First-principles data

When AgZn2AlS4 in I-42m is calculated with DFT-r2SCAN, the density ρ is 4.012 g/cm3, the avg. NN distance rNN is 2.314 Å, the unit cell dimension a is 5.538 Å, the lattice parameter c is 10.63 Å and the average of the 4 shortest interatomic distances from the Ag site is 2.525 Å. When YCd2AsO6 in R3 is calculated with DFT-r2SCAN, the density ρ is 6.653 g/cm3, the avg. NN distance rNN is 1.957 Å, the unit cell dimension a is 5.476 Å, the lattice parameter c is 13.97 Å and the average of the 6 shortest interatomic distances from the As site is 1.849 Å.